Calculated properties

| Formula | Symmetry | System | Functional | Remark | Surface energy [J m-2] |
|---|---|---|---|---|---|
| NiPt2Zn | I4/mmm, tetragonal | (100) face, 3.9 Å thick | WC | doubtful: it includes the strain energy of another functional's geometry | 2.05 |
| Co2Ga3V | P4/mmm, tetragonal | (110) face, 7.9 Å thick | SOGGA | doubtful: it includes the strain energy of another functional's geometry | 1.96 |
| AlIn2NP2 | Imm2, orthorhombic | (100) face, 9.4 Å thick | HSEsol | doubtful: it includes the strain energy of another functional's geometry | 0.60 |
| FeCo4Al5 | P4/mmm | (110) surface, 4.0 Å film | r2SCAN | doubtful | 2.13 |
| Cd2HgS3 | Cmc21 | (100) surface, 18.6 Å film | N12 | doubtful: it includes the strain energy of another functional's geometry | 0.29 |
| Fe2Mg | P63/mmc, hexagonal | (10-10) face, 8.3 Å thick | HSE12 | doubtful: it includes the strain energy of another functional's geometry | 1.17 |
| Ti3AuAl2 | P4/mmm | (110) surface, 6.0 Å film | MACE-MPA-0 (machine-learned potential) | - | 1.60 |
| S4V3 | C2/m, monoclinic | (110) face, 6.1 Å thick | PBEsol | not the ground state | 1.07 |
| Pb3Yb | Pm-3m, cubic | (111) face, 5.6 Å thick | r²SCAN+SOC | doubtful: it includes the strain energy of another functional's geometry | 0.50 |
| AlGa2Hf2 | Fdd2, orthorhombic | (100) face, 7.0 Å thick | HSE03 | doubtful: it includes the strain energy of another functional's geometry | 1.77 |
| Fe5Ga | C2/m, monoclinic | (010) face, 8.0 Å thick | HSE06 | doubtful: it includes the strain energy of another functional's geometry | 1.84 |
| Zr3AlN | Cmcm | (110) surface, 9.6 Å film | r2SCAN | - | 2.16 |
| IrLa2Pd | P21/m, monoclinic | (010) face, 6.5 Å thick | PBEsol | - | 1.22 |
| InNTi2 | R3m, rhombohedral | (11-20) face, 4.6 Å thick | PET-MAD-S 1.6 (machine-learned potential) | - | 2.02 |
| La2Fe2P2N | C2/m | (110) surface, 10.4 Å film | PET-OMat-S (machine-learned potential) | - | 1.11 |
| Fe5Ni3PdPt | P4mm, tetragonal | (110) face, 3.7 Å thick | r2SCAN | doubtful: it includes the strain energy of another functional's geometry | 2.22 |
| Hf3N6TaTi2 | C2/m, monoclinic | (010) face, 4.7 Å thick | HSE06 | doubtful: it includes the strain energy of another functional's geometry | 2.80 |
| Ga3InP3Sb | P3m1, trigonal | (11-20) face, 8.1 Å thick | HSE06 | doubtful: it includes the strain energy of another functional's geometry | 0.49 |
| Bi2CoLa4 | I4/mmm, tetragonal | (100) face, 5.0 Å thick | PBEsol | - | 0.75 |
| InOSr3 | P63/mmc, hexagonal | (11-20) face, 10.9 Å thick | PBEsol | - | 0.74 |
| Ge2Te3 | R-3m, rhombohedral | (11-20) face, 6.1 Å thick | PBEsol | - | 0.42 |
| AgAu2 | Pnma, orthorhombic | (100) face, 11.6 Å thick | vdW-DF-C09 | - | 1.64 |
| Ta5Ru3 | P4/mmm | (110) surface, 9.0 Å film | r2SCAN | - | 2.51 |
| Cu2Li2S4Ti | I-42m, tetragonal | (001) face, 16.8 Å thick | HISS | doubtful: it includes the strain energy of another functional's geometry | 0.40 |